## rhombohedral Y2InP (11-20) surface (R-3m), 5.8 Å film
DFT (PBEsol) results
mean density of states in a window of roughly ±0.2 eV centred on EF: 0.912 states/eV per atom

## TiPd3 (I4/mmm), (100) surface, 3.9 Å film
r2SCAN+rVV10 results
mean density of states in a window of roughly ±0.2 eV centred on EF: 0.988 states/eV per atom